Computed values

crystal  symmetry  case  method  remark  ΔE_sub [eV]
Ba₂Rh₃IrSn₄  P4̄m2, #115  Sb dopant on a Sn site (Sb_Sn) (site 2 of 3), 1 of 16 replaced  r²SCAN  -  -0.3
Cu₃AsS₄  P4̄3m, #215  vanadium dopant on a Cu site, 1 of 12 replaced  r²SCAN  -  -1.5
ZrCoNiSn  F-43m  Pd substituting for Co, 1 in 8  r²SCAN  doubtful: the cells may be in different spin or electronic states, so their differences needn't come from the stated change  -3.1
G-phase MnAl₁₂  -  Li dopant on a Mn site (Li_Mn), 1 of 4 replaced  HSE  doubtful: it includes the strain energy of another functional's geometry  0.3
15R-zinc sulphide  -  Te dopant on a S site (Te_S) (site 1 of 5), 1 of 15 replaced  r²SCAN  -  1.3
Mg₂IrAl₃  R3̄m, #166  Au dopant on an Ir site (Au_Ir), 1 of 8 replaced  r²SCAN  -  1.4
anticotunnite magnesium silicide  -  Ga dopant on a Si site (Ga_Si), 1 of 16 replaced  MACE-MPA-0 (machine-learned potential)  -  -0.1
NaBi₂  Fd3̄m, #227  Ge dopant on a Bi site (Ge_Bi), 1 of 16 replaced  LDA  doubtful  0.7
Sc₃FeSi₃  C2/m, #12  Co dopant on a Fe site (Co_Fe), 1 of 6 replaced  PET-OMat-S (machine-learned potential)  -  -0.4
Cd2HgZnS4  P-4m2  Te substituting for S (next to 2 Cd and 2 Hg), 1 in 16  r²SCAN  -  0.6
nickel monoboride (NiB)  C2/c, #15  Ga dopant on a B site (Ga_B), 1 of 16 replaced  r2SCAN+SOC  doubtful: it includes the strain energy of another functional's geometry  1.9
copper aluminum ditelluride (CuAlTe₂)  I4̄2d, #122  Pt dopant on an Al site (Pt_Al), 1 of 10 replaced  GGA-PBEsol  doubtful  1.6
Si₂GeSn  P3m1, #156  Sb dopant on a Sn site (Sb_Sn) (next to 3 Ge and 1 Si), 1 of 12 replaced  GGA-PBEsol  doubtful  0.4
Ru₂NiAg  Cmmm, #65  Ir dopant on a Ru site (Ir_Ru), 1 of 18 replaced  PET-OMAD-S (machine-learned potential)  -  -0.3
D022 TaPd3  I4/mmm  Rh substituting for Ta, 1 in 9  MACE-MPA-0 (machine-learned potential)  -  1.8
B₃P₂Sb  P3m1, #156  Si dopant on a P site (Si_P) (site 4 of 4), 1 of 16 replaced  r²SCAN  doubtful  0.8
ScBiO₄  Cmmm, #65  Y dopant on a Sc site (Y_Sc), 1 of 4 replaced  HSE  -  0.1
W₂ReO₉  Cmmm, #65  Ta dopant on a W site (Ta_W), 1 of 4 replaced  optB88-vdW  doubtful: it includes the strain energy of another functional's geometry  -1.9
coesite (silica)  -  Li dopant on a Si site (Li_Si) (site 1 of 2), 1 of 8 replaced  MACE-MPA-0 (machine-learned potential)  -  9.6
Ba5Ta4O15  P-3m1  Sc substituting for Ba (site 1 of 3), 1 in 5  optB88-vdW  doubtful: it includes the strain energy of another functional's geometry  2.2
FeCoAl₂  P4/mmm, #123  Pt dopant on a Co site (Pt_Co), 1 of 8 replaced  MS-PBEl  doubtful: it includes the strain energy of another functional's geometry  -1.3
HfSe3  P21/m  B substituting for Se (site 3 of 3), 1 in 24  rev-vdW-DF2  doubtful: it includes the strain energy of another functional's geometry  3.8
chalcopyrite magnesium silicon arsenide  I4̄2d, #122  Ga dopant on a Mg site (Ga_Mg), 1 of 16 replaced  HSE  doubtful: it includes the strain energy of another functional's geometry  1.8
Sr₃MgAl₈  R3m, #160  Tl dopant on an Al site (Tl_Al) (site 2 of 4), 1 of 32 replaced  HSE  -  0.2
dinickel boride (Ni₂B)  I4/mcm, #140  Te dopant on a B site (Te_B), 1 of 8 replaced  MACE-MPA-0 (machine-learned potential)  -  3.3
YZrN2  P4/mmm  In substituting for Y, 1 in 8  LDA  doubtful: it includes the strain energy of another functional's geometry  4.8
CdSnPSb  I212121  V substituting for Sn, 1 in 8  PET-OMat-S (machine-learned potential)  -  0.6
Co₂NiAl  P4/mmm, #123  Cd dopant on an Al site (Cd_Al), 1 of 8 replaced  PET-OMat-S (machine-learned potential)  -  2.4
L12 VRh₃  -  Ag dopant on a Rh site (Ag_Rh), 1 of 24 replaced  HSE  -  2.0
tungsten digermanide (WGe₂)  I4/mmm, #139  Bi dopant on a W site (Bi_W), 1 of 9 replaced  TM  doubtful: it includes the strain energy of another functional's geometry  4.3
D019 MoCo₃  -  Ir dopant on a Mo site (Ir_Mo), 1 of 6 replaced  LDA  doubtful: it includes the strain energy of another functional's geometry  1.0
TiTa₆W  Pm3̄, #200  Mo dopant on a W site (Mo_W), 1 of 4 replaced  r²SCAN  -  0.0